First-principles data

Formula, Space group, Theory, Result
rhombohedral RaPtH₆, R3̄m, r2SCAN, mean Ra Bader volume 30.4 Å3; mean Pt Bader volume 21.4 Å3; mean H Bader volume 8.5 Å3
ScMgMo, P4/nmm, r2SCAN, mean Sc Bader volume 13.7 Å3; mean Mg Bader volume 23.6 Å3; mean Mo Bader volume 23.6 Å3
tetragonal Sc₅InSi₂, I4/mcm, r2SCAN, mean Sc Bader volume 13.8 Å3; mean In Bader volume 42.0 Å3; mean Si Bader volume 28.8 Å3
triclinic C₂₀H₁₈F₄N₂NiO₆, P1̄, r2SCAN+rVV10, mean N Bader volume 13.1 Å3; mean H Bader volume 5.6 Å3; mean Ni Bader volume 9.1 Å3; mean C Bader volume 9.4 Å3; mean O Bader volume 15.5 Å3; mean F Bader volume 15.8 Å3
tetragonal Ga₄Al, P4/mmm, r2SCAN, mean Ga Bader volume 21.0 Å3; mean Al Bader volume 11.8 Å3
tetragonal Y₂FePdC, P4/mmm, r2SCAN, mean Y Bader volume 15.2 Å3; mean Fe Bader volume 16.6 Å3; mean Pd Bader volume 29.6 Å3; mean C Bader volume 14.2 Å3
RhSbO4, Pnc2, r2SCAN, mean Rh Bader volume 11.8 Å3; mean Sb Bader volume 9.1 Å3; mean O Bader volume 11.3 Å3
tetragonal Ba₄As₂Te, I4₁/amd, r2SCAN+rVV10, mean Ba Bader volume 33.7 Å3; mean As Bader volume 50.1 Å3; mean Te Bader volume 63.9 Å3
tetragonal NaLiGa₂Cl₈, I4̄m2, r2SCAN+rVV10, mean Na Bader volume 9.4 Å3; mean Li Bader volume 4.6 Å3; mean Ga Bader volume 10.9 Å3; mean Cl Bader volume 33.5 Å3
Tl3IClF, P21/m, r2SCAN+rVV10, mean Tl Bader volume 29.2 Å3; mean I Bader volume 47.1 Å3; mean Cl Bader volume 30.2 Å3; mean F Bader volume 14.5 Å3
molybdenite (moly disulfide), P6₃/mmc, r2SCAN+rVV10, mean Mo Bader volume 12.4 Å3; mean S Bader volume 21.1 Å3
Zr3Ni4Bi4, I-42m, r2SCAN, mean Zr Bader volume 15.3 Å3; mean Ni Bader volume 17.1 Å3; mean Bi Bader volume 30.2 Å3
orthorhombic Cs₂CoPt₂Se₄, Fmmm, r2SCAN+rVV10, mean Cs Bader volume 36.6 Å3; mean Co Bader volume 14.3 Å3; mean Pt Bader volume 23.1 Å3; mean Se Bader volume 29.7 Å3
monoclinic Sc₄Mn₂Ga₃C₃, C2/c, r2SCAN, mean Sc Bader volume 10.4 Å3; mean Mn Bader volume 11.5 Å3; mean Ga Bader volume 23.0 Å3; mean C Bader volume 14.0 Å3
orthorhombic RhPt₃Sn, Cmcm, r2SCAN, mean Rh Bader volume 14.9 Å3; mean Pt Bader volume 16.8 Å3; mean Sn Bader volume 13.5 Å3
tetragonal Mg₂Rh₅GeSi₂, P4/mbm, r2SCAN, mean Mg Bader volume 5.6 Å3; mean Rh Bader volume 19.8 Å3; mean Ge Bader volume 14.4 Å3; mean Si Bader volume 10.5 Å3
CrAu4Zn3, R-3m, r2SCAN, mean Cr Bader volume 11.2 Å3; mean Au Bader volume 20.4 Å3; mean Zn Bader volume 11.5 Å3
trigonal BaAlV₂O₈, P3̄m1, r2SCAN, mean Ba Bader volume 24.3 Å3; mean Al Bader volume 3.1 Å3; mean V Bader volume 7.7 Å3; mean O Bader volume 16.6 Å3
orthorhombic Sm₂Co₃Ga₉, Cmcm, r2SCAN, mean Sm Bader volume 17.6 Å3; mean Co Bader volume 14.3 Å3; mean Ga Bader volume 15.8 Å3
hexagonal LaNiAs, P6₃/mmc, r2SCAN, mean La Bader volume 21.4 Å3; mean Ni Bader volume 16.4 Å3; mean As Bader volume 23.8 Å3
Y4CoRu, C2/c, r2SCAN, mean Y Bader volume 20.2 Å3; mean Co Bader volume 27.9 Å3; mean Ru Bader volume 39.5 Å3
triclinic C₂₁H₁₅NO₈, P1, r2SCAN+rVV10, mean C Bader volume 9.4 Å3; mean H Bader volume 4.7 Å3; mean O Bader volume 16.9 Å3; mean N Bader volume 13.9 Å3
rhombohedral lithium hexafluorobismuthate, R3̄, r2SCAN, mean Li Bader volume 3.0 Å3; mean Bi Bader volume 11.5 Å3; mean F Bader volume 15.2 Å3
tetragonal CrPt₆Sn, P4/mmm, r2SCAN, mean Cr Bader volume 9.6 Å3; mean Pt Bader volume 16.9 Å3; mean Sn Bader volume 13.4 Å3